Computed values

formula  space group  case  method  calculated band gap [eV]
Ca₂PtP  -  (010)-oriented film, ca. 9 Å thick, in the ordered crystal's own setting, outermost Ca sites occupied by Sr  HISS  0.00
Bi₃Sb₂Te₂  C2/m, #12  (100)-oriented surface, 21.6 Å slab  DFT (PBEsol)  0.00
Ca₂AgBiS₄  P2/m, #10  -  PBE0  2.79
Sr₂Mn₂SnO₈  C2/m, #12  (110)-oriented surface, 15.5 Å slab  HSE06 hybrid DFT  2.87